Simulation summary

monoclinic C6H6Se4 (space group P21, No. 4), at 1 GPa
functional: rVV10
calculated band gap E_g: 0.61 eV

cubic In2MnZnF6 (indium manganese zinc fluoride) (space group Fm-3m, No. 225)
functional: HSE06
calculated band gap E_g: 3.68 eV